Al2AuZn3 in R-3m, rhombohedral, same cell size and shape as Mg2AuZn3 / DFT (PBEsol) / (ρλ)_c 6.203 10⁻¹⁶ Ω m²